DFT results

1. SnGe4Se3Te2 (Cm), neutral Sn-on-Te antisite (3-fold site), 30-atom cell, from the pure elements: PBEsol defect formation energy 1.25 eV
2. TiMo3Te8 (Pmm2), neutral molybdenum monovacancy (site 3 of 3), periodic cell with 24 atoms: HSE06 density of states within about 0.4 eV of the Fermi level 0.316 states/eV per atom
3. ScPt2In, (110)-oriented film, thickness of about 7 Å, with substitution of the outermost In by Sn: r2SCAN (remark: doubtful) density of states within about 0.2 eV of the Fermi level 0.404 states/eV per atom
4. CrIr2Zn (P4/mmm): PET-OMat-S (machine-learned potential) (remark: without LO-TO splitting) top optical phonon 277 cm-1
5. Pb2SnSe2Te (P-3m1), Bi substituting for Te, 1 in 4: r²SCAN+rVV10 (remark: doubtful) substitution energy 1.54 eV
6. Cd6STe5 (C222), neutral antisite sulfur on the tellurium sublattice (site 1 of 3), periodic cell with 24 atoms: B1WC computed widest gap near the Fermi level 1.348 eV, computed gap between filled and empty levels 1.348 eV
7. HfPdNiAl (P-3m1): HISS density of states within about 0.4 eV of the Fermi level 0.377 states/eV per atom
8. La2NiGaO6 (C2/m), neutral oxygen monovacancy (site 2 of 2), periodic cell with 40 atoms: PBEsol largest spin moment on one atom 1.257 μB
9. Li4CuCl5 (R3m), Hg substituting for Li (site 3 of 4), 1 in 16: PBEsol (remark: doubtful: the moment doesn't fit the electron count, so bands are partly filled on this k-mesh) net spin moment of the cell 0.556 μB, largest spin moment on one atom 0.109 μB
10. Al3PAs2(100) (Cmc2_1), 11.9 Å slab: HSE12 (remark: doubtful: it includes the strain energy of another functional's geometry) surface energy 0.79 J/m2
11. BaN3Cl (P2_1/m): HISS computed smallest direct gap 6.120 eV
12. ScTi3In3 (P6_3/m): PBEsol density of states within about 0.4 eV of the Fermi level 1.023 states/eV per atom, shear modulus (Hill average) 25.43 GPa, Young's modulus (Hill average) 69.94 GPa, elastic constant C11 136.1 GPa, elastic constant C12 66.63 GPa, elastic constant C13 66.97 GPa